ordered Hf0.5Ti0.5O2 [#4]
functional: PBE
theoretical E_gap: 2.54 eV
expt.: Hf0.5Ti0.5O2 (orthorhombic, Pbcn): optical gap = 3.42 eV (film, as deposited, indirect allowed transition, XPS Hf:Ti 0.48:0.52, optical absorption)